| formula | system | theory | remark | result |
|---|---|---|---|---|
| a bilayer of α-In2Se3-type Ga2Te3 (fourfold side down) on α-In2Se3-type Ga2Te3 (fourfold side up) in AcBbA BaAcB stacking | sites lettered from the bottom, anions in capitals | r2SCAN+rVV10 | not checked against measurements; a layer's own planes slip at some shifts, so it may keep its form only by symmetry | VBM energy at 0.30 of the Γ→M path referenced to the vacuum level above -5.375 eV; fraction of the VBM state localized on layer 1 from the bottom 50 %; fraction of the VBM state localized on layer 2 from the bottom 50 %; conduction band minimum (CBM) relative to the top-side vacuum level, at 0.96 of the way from Γ to M -5.012 eV; layer 1 contribution to the CBM (layers counted from the bottom) 50 %; layer 2 contribution to the CBM (layers counted from the bottom) 50 % |
| 2L WSSe (SeWS–SWSe, AbA BcB stacking) | at +2% biaxial strain, sites lettered from the bottom, anions in capitals | rev-vdW-DF2 | not checked against measurements | E_v vs. top-surface vacuum level -4.695 eV; vacuum-aligned CBM (top-side vacuum reference) -3.939 eV |
| bilayer of one H-WTe2 layer on one polar CuInP2S6 layer | √3×√3 on 1×1 cells, rotated by 30°, the polar layer strained to fit, the polar layer's dipole away from H-WTe2, which lies on its side without the Cu | HSE06 on r2SCAN+rVV10 geometries | not checked against measurements | minus the ionization energy referenced to the upper vacuum level, at Γ of the folded supercell zone -5.016 eV; fraction of the VBM state localized on layer 1 from the bottom 0.00 %; fraction of the VBM state localized on layer 2 from the bottom 100 %; conduction band minimum at the supercell Γ point relative to the vacuum level above -4.251 eV; layer 1 contribution to the CBM (layers counted from the bottom) 95 %; layer 2 contribution to the CBM (layers counted from the bottom) 5 % |
| an NbOI2-type monolayer of NbOBr2 | at +2% strain along the metal-oxygen chain axis with the other axis held, relaxed from a polar start | LDA | not checked against measurements | E_v vs. top-surface vacuum level -5.833 eV; vacuum-aligned CBM (top-side vacuum reference) -5.003 eV |
| single-layer In2Te3 with an α-In2Se3-type structure | relaxed from a polar start, fourfold metal below and sixfold above | r2SCAN | not checked against measurements | E_v vs. top-surface vacuum level -5.813 eV; vacuum-aligned CBM (top-side vacuum reference) -4.810 eV |
| a bilayer of H-WSTe (S-W-Te from the bottom) on H-WSTe (Te-W-S from the bottom) in AbA BcB stacking | sites lettered from the bottom, anions in capitals | optB86b-vdW | not checked against measurements | E_v vs. top-surface vacuum level -3.810 eV; vacuum-aligned CBM (top-side vacuum reference) -3.346 eV |
| bilayer of MoSiGeN4 (N-Si-N-Mo-N-Ge-N from the bottom) on WSi2N4 in AbBcBbA CbBaBbC stacking | sites lettered from the bottom, anions in capitals, strained to a common lattice | optB86b-vdW | not checked against measurements | E_v vs. top-surface vacuum level -5.802 eV; vacuum-aligned CBM (top-side vacuum reference) -4.475 eV |
| a bilayer of GaSe-type In2SSe (S-In-In-Se from the bottom) on GaSe-type In2SSe (Se-In-In-S from the bottom) in AbbA CbbC stacking | sites lettered from the bottom, anions in capitals | rev-vdW-DF2 with spin-orbit coupling | not checked against measurements | VBM energy at 0.17 of the Γ→M path referenced to the vacuum level above -5.917 eV; fraction of the VBM state localized on layer 1 from the bottom 50 %; fraction of the VBM state localized on layer 2 from the bottom 50 %; Γ-point CB edge position vs. top vacuum level -4.839 eV; layer 1 contribution to the CBM (layers counted from the bottom) 50 %; layer 2 contribution to the CBM (layers counted from the bottom) 50 % |